First-principles data

Q: What does r2SCAN+rVV10//rev-vdW-DF2 give for the reaction RuO(PhEt)* → RuO* + PhEt* on Ru(10-15) (PhEt: ethylbenzene) (remark: this method puts whole depositions too far uphill)?
A: The reaction energy relative to isolated adsorbed species, without coadsorbate interactions is -0.44 eV.

Q: What does RPBE//rev-vdW-DF2 give for CH₂C* → CHC* + H* on Al/Rh-terminated RhAl(110) (remark: not checked against measurements)?
A: The reaction energy relative to isolated adsorbed species, without coadsorbate interactions is 0.03 eV.

Q: What does rev-vdW-DF2 give for SiClF₃* → SiClF₂* + F* on Co/Si-terminated CoSi(100) (remark: not checked against measurements)?
A: The reaction energy relative to isolated adsorbed species, without coadsorbate interactions is -0.68 eV.

Q: What does rev-vdW-DF2//r2SCAN+rVV10 give for the reaction OH* + MeSO3H → O3SMe* + H2O (MeSO3H = methanesulfonic acid) on amorphous SiO₂ with 4.1×10¹⁴ OH/cm² (1.45 nm² supercell) (remark: not checked against measurements; one patch of a glass that a learned potential made; the slab has a lower form)?
A: The energy of the adsorbed products relative to the separated reactants is -0.70 eV, the E(separated products) − E(separated reactants) is -0.35 eV and the gaseous product desorption energy is 0.35 eV.

Task: estimate the rev-vdW-DF2 result for the reaction CH3CCHC(CH3)O* → CH3CCHC(CH2)O* + H* on Mo(110) (remark: not checked against measurements).
Answer: reaction energy relative to isolated adsorbed species, without coadsorbate interactions -0.55 eV

Task: estimate the r2SCAN+rVV10//rev-vdW-DF2 result for conversion of the ring species cyclo[C(CCH)CCHCHCH]* to cyclo[C(CCH)CCCHCH]* with release of H* onto Ir(211) (remark: not checked against measurements).
Answer: reaction energy relative to isolated adsorbed species, without coadsorbate interactions 0.63 eV

Task: estimate the RPBE//rev-vdW-DF2 result for the reaction Co(iPr-amd)* + H* → Co* + HiPr-amd* on Co(0001) (HiPr-amd: N,N'-diisopropylacetamidine, iPr-amd: N,N'-diisopropylacetamidinate) (remark: this method puts whole depositions too far uphill).
Answer: reaction energy relative to isolated adsorbed species, without coadsorbate interactions 0.72 eV

Task: estimate the rev-vdW-DF2 result for the reaction Al(CH3CH(CH2)CH3)Cl2* → AlCl2* + CH3CH(CH2)CH3* on Al-terminated Al3Ta(110) (remark: this method puts whole depositions too far uphill).
Answer: reaction energy relative to isolated adsorbed species, without coadsorbate interactions 0.63 eV

Q: What does rev-vdW-DF2 give for H loss from CHCHCH* to give CHCCH* and H* on the Si-terminated (101̄1) facet of hexagonal-phase MoSi₂ (remark: not checked against measurements)?
A: The reaction energy relative to isolated adsorbed species, without coadsorbate interactions is 0.21 eV.

Q: What does optB88-vdW//rev-vdW-DF2 give for the dissociation of Ta(NH₂)Br₂* into Ta(NH)Br₂* and H* on N-terminated ε-TaN(101̄1) (remark: this method puts whole depositions too far uphill)?
A: The reaction energy relative to isolated adsorbed species, without coadsorbate interactions is -1.46 eV.

Q: What does rev-vdW-DF2 give for the reaction SiHI2* → SiHI* + I* on Si-terminated CoSi2(111) (remark: not checked against measurements)?
A: The reaction energy relative to isolated adsorbed species, without coadsorbate interactions is -0.44 eV.

Task: estimate the optB88-vdW//rev-vdW-DF2 result for CCHCHCHC* + O* -> CCHCHCC* + OH* on Rh (211) (remark: not checked against measurements).
Answer: reaction energy relative to isolated adsorbed species, without coadsorbate interactions 0.38 eV

Q: What does HSE06-D3(BJ)//r2SCAN+rVV10 give for the reaction Ga(CH3)3(g) → Ga(CH3)2* + CH3* (dissociative adsorption) at two neighbouring rebonded atoms at a step's foot (bare Si and bare Si) on otherwise H-covered Si(001)-2×1 with rebonded SB steps (4.73 nm² cell) (remark: not checked against measurements)?
A: The reaction energy from separated reactants to product is -3.16 eV.

Task: estimate the optB88-vdW//rev-vdW-DF2 result for the reaction Ru(acac)2(CO)2* → Ru(acac)(CO)2* + acac* on Ru/Si-terminated CsCl-type RuSi(110) (acac: acetylacetonate) (remark: this method puts whole depositions too far uphill).
Answer: reaction energy relative to isolated adsorbed species, without coadsorbate interactions -1.54 eV

Q: What does optB88-vdW//rev-vdW-DF2 give for the elementary step Ti(NH₂)Br₄* → TiBr₄* + NH₂* on TiN(100) with mixed N/Ti termination (remark: this method puts whole depositions too far uphill)?
A: The reaction energy relative to isolated adsorbed species, without coadsorbate interactions is -0.06 eV.

Task: estimate the optB88-vdW//r2SCAN+rVV10 result for the reaction N-H* + HfCl4 → N-HfCl3* + HCl at a full inhibitor layer of trichloro(propyl)silane (bound by Si(nPr)Cl3 + H* → SiC3H7Cl2* + HCl; 2.6 per nm²), less one molecule per cell, on amorphous Si₃N₄ surface with 4.3 NH₂ nm⁻² and 4.3 NH nm⁻² (1.16 nm² supercell) (remark: not checked against measurements; its edge-sharing tetrahedra may be unusually reactive; one patch of a glass that a learned potential made; the slab has a lower form).
Answer: E(separated products) − E(separated reactants) 0.79 eV